- CH3-functionalized a-SiO2 with 4.1 Si-CH3 sites per nm², C atom (in CO2; bonded to 2 O, and to C of the surface) of reacted CO2 (turned into C2H3O2 (with CH3 from the slab, on Si)), coverage 0.69 per nm²: PBEsol ΔSCF on r2SCAN+rVV10 geometries (remark: not checked against measurements; one small patch, and a learned potential made the glass; other products may be lower) C 1s BE shift from C with 2 bonded O neighbors in CO2 vapor -3.55 eV
- gaseous NiH2, name: nickel dihydride: ωB97X-D3(BJ) (remark: a ground state's spin is unsure) mode 1 harmonic frequency (3 modes sorted low to high) 626 cm^-1, mode 2 harmonic frequency (3 modes sorted low to high) 1759 cm^-1, mode 3 harmonic frequency (3 modes sorted low to high) 1867 cm^-1
- β-Si3N4 (P63/m), interstitial Ir, net spin 1 μB at charge 0 and 0 μB at charge -1: r2SCAN meta-GGA total mass-weighted distortion ΔQ (0/-1) 5.76 amu^½ Å, peak atomic displacement for the 0/-1 charge-state pair 0.36 angstrom
- gaseous ZnMe(py), name: methyl(pyridine)zinc: ωB97M-V//ωB97X-D3(BJ) (remark: not checked against measurements) adiabatic IP 4.71 eV
- SiC (P6_3mc), one Se atom replacing Si at a (6,2) stacking fault (double Shockley type) on the (0001) plane, 4H polytype, Zhdanov numbers counted towards the Si face, charge 0: r2SCAN (VASP) Q_Bader(Se), site nearest the fault plane 0.5 e, minimum Se–C separation for the site nearest the fault plane 1.947 angstrom, distance of the Se atom from its nominal position when occupying the site nearest the fault plane 0.48 angstrom, Q_Bader(Se), far from the fault 0.7 e, distance from Se to its nearest C neighbor in the bulk-like region far from the fault 1.989 angstrom, off-center displacement of Se far from the fault 0.05 angstrom
- Cl-Si(100) surface (2×1, 1 Cl on each dimer atom), etch step (*Si)2(*SiCl)SiCl + NH3(g) → (*Si)2(*SiCl)Si(NH2) + HCl(g) (NH3 replacing Cl), 1.18 nm² cell: RPBE//r2SCAN+rVV10 (remark: r2SCAN+rVV10 missed its lab check on barriers; a higher saddle may lie on the way; the saddle covers only a later part of the step; the saddle covers only part of the step) backward activation energy Ea,b (adsorbed products as reference) 0.49 eV
- gaseous CMe⁺, cation of: methylcarbon: ωB97M-V//ωB97X-D3(BJ) ground-state spin multiplicity (2S + 1) 1
- β-Ga2O3 (C2/m), Mn on Ga's site, charge 0, spin 2, on the Ga site with 6 O at a mean 2.00 Å, about C1 symmetry, nucleus: Ga with 6 O at 1.94 to 2.07 Å, 3.06 Å from the atom with the most spin, mean of 2 alike: DD-PBE0 on HSE06 geometries ⁶⁹Ga quadrupole coupling constant 10.9 MHz, spin-up minus spin-down electron count in the atom's Voronoi cell 0.003 electrons
- Hf interstitial near the m-HfO2(001)/a-SiO2 interface, 1.1 Å into the amorphous SiO2 from interface 2, bonded to 5 O at charge +4, bonded to 6 O at charge -2: TASK (remark: one site in one model; a metastable level in HSE06; includes a wider rearrangement of the stack; the defect moves or rebonds away from this site; not converged with the cell's size; the same calculation in HSE06 missed its lab check) ε(+4/+3) − E_VBM (monoclinic HfO2) 4.28 eV
- the reaction CNH2* → CNH* + H* on Al-terminated θ-CuAl2(001): harmonic transition-state theory on rev-vdW-DF2 (remark: this method missed its lab check on barriers) base-10 logarithm of the forward reaction rate constant in s⁻¹ at 200 °C 2.6, base-10 logarithm of the forward reaction rate constant in s⁻¹ at 300 °C 4.4, base-10 logarithm of the forward reaction rate constant in s⁻¹ at 400 °C 5.7, log10 of the reverse rate constant in s⁻¹ at 300 °C, per site at unit coverages 3.6
- clean (0001) surface of ruthenium, reaction HfI4 → HfI3* + I* at a full inhibitor layer of pyridine (bound by pyridine → pyridine*; 2.5 per nm²), 1.57 nm² cell, gas at 10 Pa: transition-state theory on rev-vdW-DF2//r2SCAN+rVV10 (remark: not checked against measurements; from a constrained structure, not a true saddle; the inhibitors move aside, over an unknown barrier; the product can fall back, so it assumes a further step that takes 1 s; with estimated vibrations) log10 of net reaction events per site per second at 150 °C, disregarding competing reactions 2.1, log10 of net reaction events per site per second at 250 °C, disregarding competing reactions -1.1, log10 of net reaction events per site per second at 350 °C, disregarding competing reactions -3.1
- bare TiN(100), tricarbonyl(1,3-cyclohexadiene)ruthenium adsorbed on a full inhibitor layer of butanethiol (bound by BuSH → C4H9S* + ½ H2; 5.6 per nm²), 1.78 nm² cell, gas at 10 Pa: transition-state theory on r2SCAN+rVV10 (remark: not checked against measurements; its electronic state is in doubt; the reference layer relaxed to a lower form; with estimated vibrations) log10(equilibrium coverage) of the molecularly adsorbed species at 250 °C, as a fraction of sites and with reactions neglected -11.0
- gas-phase dissociative ionization e⁻ + C4F10 → n-C4F9⁺ + F + 2 e⁻, parent molecule: decafluorobutane: ωB97M-V//ωB97X-D3(BJ) reaction threshold energy from thermochemistry at 0 K 14.16 eV
- W(CO)6* + O* -> W(CO)5* + CO2* on W (110): RPBE//rev-vdW-DF2 (remark: this method puts whole depositions too far uphill) reaction energy at infinite separation of the adsorbed species -2.29 eV
- gas-phase dissociative ionization e⁻ + AlMe2(OSiH3) → AlMe2⁺ + SiH3O + 2 e⁻: B2GP-PLYP-D3(BJ)//ωB97X-D3(BJ) (remark: not checked against measurements) reaction threshold energy from thermochemistry at 0 K 12.06 eV
- hydroxylated monoclinic ZrO2(-111), with 4.5 bridging OH per nm², surface Zr atom (bonded to 6 O, and to F of the adsorbate; 1.5 Å below the adsorbate-free surface's top heavy atom; one of 2 alike) beside reacted ClF3 (split into ClF (on O) and 2 × F (on Zr)), coverage 0.75 per nm²: PBEsol ΔSCF on r2SCAN+rVV10 geometries (remark: its lab check passed, but had no case like this; other products may be lower; less sure for a transition metal in a compound) binding energy offset of the zirconium 3d5/2 photoemission peak from the substrate's own peak 0.13 eV
- O2 on Si-terminated tetragonal MoSi2(112) with 12.1 preadsorbed O atoms per nm², 1.24 nm² cell: rev-vdW-DF2 (remark: the surface itself rearranges; it may split as it lands; the layer has a lower arrangement that the search missed; may include a further rebuilding of the surface) total net Bader charge summed over the adsorbate atoms -1.60 e, ΔΦ (after minus before adsorption) 0.49 eV, highest-frequency harmonic mode of the adsorbate 846 cm^-1
- amorphous multicomponent oxide with In, Ga and Zn cations in a mole ratio of 1:1:2, O atom (neighbours Ga at 1.82 Å (which has 4 O), Zn at 1.89 Å (4 O), Zn at 2.03 Å (4 O)), defect-free, quenched sample 3, 1 eV broadening, energy scale calibrated to ZnO's measured peak: r2SCAN with half a core hole (remark: not checked against measurements; a learned potential made the glass) peak photoabsorption cross section in the single-peaked O K-edge spectrum 1.46 Mb
- OH adsorbed at the fluorinated (0001) face of α-Al2O3, 15.3 bridging F per square nanometre, coverage 0.73 per nm², intact: r2SCAN+rVV10 q_ads (Bader, net) 0.00 e, vacuum-level change caused by the adsorbate 0.31 eV, adsorbate magnetic moment, Hirshfeld spin analysis, magnitude 0.98 μ_B
- gaseous RuEt(CO), name: carbonyl(ethyl)ruthenium: ωB97X-D3(BJ) net Hirshfeld charge on the Ru atom 0.27 e, Hirshfeld fragment charge of C2H5 -0.09 e, net Hirshfeld charge on coordinated CO -0.18 e, Hirshfeld Nα − Nβ for the Ru atom 0.99, Hirshfeld spin population of the C2H5 ligand 0.01, spin population (Hirshfeld) of coordinated CO 0.00
- CH3C(O)CHC(CH2)O/RhSi(011) (MnP-type, Si-terminated, axes b < a < c): rev-vdW-DF2 total net Bader charge summed over the adsorbate atoms -1.68 e, ΔΦ upon adsorption (1 adsorbate per 1.58 nm²) -0.35 eV, highest-frequency harmonic mode of the adsorbate 3074 cm^-1
- α-GaN, Na on the Ga site, charge -1, spin 1/2, about Cs symmetry, nucleus: N with 4 Ga at 1.94 to 1.96 Å, 2.93 Å from the atom with the most spin, mean of 2 alike: HSE06 hybrid DFT p-orbital spin population in the atom's PAW sphere 0.035 electrons
- Rh3Si4 (Pnma): optB88-vdW//rev-vdW-DF2 ΔEf -0.61 eV atom⁻¹
- MoSe2/In2S3 heterobilayer with polar α-In2Se3-type In2S3, 2×2 on √3×√3 cells, rotated by 30°, the polar layer strained to fit, the polar layer's dipole away from MoSe2, which lies on its sixfold side: optB86b-vdW (remark: not checked against measurements; rough, as the gap is nearly or fully closed) E_VBM(MoSe2) − E_vac(below the polar layer) -4.288 eV, ΔEC (MoSe2 − polar layer) 1.511 eV, conduction band edge Ec of MoSe2 with respect to the vacuum level beneath the polar layer -2.753 eV